First-principles data

reaction Ni(dmap)* → Ni* + dmap* on Ni/Si-terminated NiSi(111), dmap: 1-dimethylamino-2-propoxide | rev-vdW-DF2 (remark: this method puts whole depositions too far uphill) | energy of reaction with all species adsorbed separately 0.34 eV
p-OSG (SiCOH) with 2 CH3 per 3 Si (cell composition Si<sub>27</sub>C<sub>18</sub>O<sub>45</sub>H<sub>54</sub>), reaction Si-O + H2O → Si-OH + H-O of one molecule with one Si-O bond, at one 1.61 Å bond picked for a low transition state, with the attacked Si bonded to 4 O, and the leaving O to 2 Si at an angle of 148° to the bond | r2SCAN on r2SCAN+rVV10 geometries (remark: the same calculation in r2SCAN+rVV10 missed its lab check on reaction energies; the glass is a bond-switching model) | reaction energy relative to the gas-phase molecule and the pristine glass (negative = exothermic) -0.16 eV
OH-terminated amorphous HfO<sub>2</sub> (6.7 OH nm⁻²), reaction HfCp(NMe2)3 → HfCp(NMe2)3* (between the inhibitors; HfCp(NMe2)3 = (cyclopentadienyl)tris(dimethylamido)hafnium) at a full inhibitor layer of 1,3-dimethylimidazol-2-ylidene (bound by IMe + H* → C5H9N2*; 0.8 per nm²), 1.19 nm² cell | r2SCAN+rVV10 (remark: not checked against measurements; one patch of a glass that a learned potential made) | reaction energy from the separated reactants to the adsorbed products -1.92 eV
bare NiAl(110), etch step ClF3(g) → ClF (on 1 Al) + F (on 1 Al) + F (on 2 Al) (ClF3 breaking its Cl-F bond), 0.92 nm² cell | RPBE//r2SCAN+rVV10 (remark: not checked against measurements) | reaction energy ΔE<sub>r</sub> from the isolated reactants to the product -5.28 eV
COH(a) → OH(a) + C(a), TiN(100), N/Ti termination | optB88-vdW//rev-vdW-DF2 (remark: not checked against measurements) | energy of reaction with all species adsorbed separately -0.78 eV
the reaction Al(N(CH3)2)3Br* → Al(N(CH3)2)2Br* + N(CH3)2* on Al-terminated Al3Ta(110) | rev-vdW-DF2 (remark: this method puts whole depositions too far uphill) | energy of reaction with all species adsorbed separately -1.05 eV
SiO<sub>2</sub> (amorphous, Si-CH<sub>3</sub> coverage 4.1 nm⁻²), etch step (*O)3Si(CH3) + HCl(g) → (*O)3SiCl + CH4(g) (HCl replacing CH3), at the Si that starts bonded to O at 1.62, O at 1.64, O at 1.67 and C at 1.85 Å, whose 1.85 Å bond breaks, 1.45 nm² cell | HSE06-D3(BJ)//r2SCAN+rVV10 with a CCSD(T) cluster correction (remark: not checked against measurements; may include the release of crowding strain; one patch of a glass that a learned potential made; one site of one small amorphous model) | energy of reaction for infinitely separated reactants and products -1.02 eV | reaction energy from separated reactants to adsorbed products -1.26 eV | E<sub>des</sub> of the gaseous product 0.24 eV
reaction (EtCp)* → cyclo[C(CHCH3)CHCHCHCH]* + H* on Al/Ir-terminated IrAl(110) | rev-vdW-DF2 (remark: not checked against measurements) | energy of reaction with all species adsorbed separately -0.41 eV
CCHCHCHCCHCHC(ads) → CHCHCHC(ads) + CCHCHC(ads) on Rh(111) | r2SCAN+rVV10//rev-vdW-DF2 (remark: not checked against measurements; the slab's lower magnetic state isn't used) | energy of reaction with all species adsorbed separately 0.20 eV
the reaction Ta(CH3)(NH2)Cl2* → Ta(NH2)Cl2* + CH3* on N-terminated ε-TaN(10-11) | rev-vdW-DF2 (remark: this method puts whole depositions too far uphill) | energy of reaction with all species adsorbed separately -0.39 eV
otherwise H-covered 4H-SiC(0001), reaction SiH3* → SiH2* + H* (decomposition of an adsorbed fragment; the group's H moves to a surface Si atom that is two bonds from its site) at two neighbouring top atoms (Si-SiH3 and bare Si), 0.98 nm² cell | RPBE//r2SCAN+rVV10 (remark: not checked against measurements) | reaction energy, E(products) − E(reactants) -0.03 eV
reaction AlH(N(CH3)2)* → AlH* + N(CH3)2* on Al-terminated θ-CuAl2(001) | r2SCAN+rVV10//rev-vdW-DF2 (remark: this method puts whole depositions too far uphill) | energy of reaction with all species adsorbed separately 0.28 eV
reaction Al(MeCp)I2* → AlI2* + (MeCp)* on Al/Sc-terminated Al3Sc(111) | optB88-vdW//rev-vdW-DF2 (remark: this method puts whole depositions too far uphill) | energy of reaction with all species adsorbed separately -0.31 eV
reaction (Cp)* → cyclo[CCHCHCHCH]* + H* on Si-terminated IrSi(011) (axes b < a < c) | r2SCAN+rVV10//rev-vdW-DF2 (remark: not checked against measurements) | energy of reaction with all species adsorbed separately 0.12 eV
Ir(cyclo[C(CHCH<sub>3</sub>)CHCHCHCH])(cod)* → Ir(cod)* + cyclo[C(CHCH<sub>3</sub>)CHCHCHCH]* on Ir(211), cod: 1,5-cyclooctadiene | rev-vdW-DF2 (remark: this method puts whole depositions too far uphill) | energy of reaction with all species adsorbed separately -1.27 eV
surface reaction AlH(CH<sub>3</sub>)Cl_ads → AlHCl_ads + CH<sub>3</sub>_ads on RuAl(100), Al termination | RPBE//rev-vdW-DF2 (remark: this method puts whole depositions too far uphill) | energy of reaction with all species adsorbed separately 0.50 eV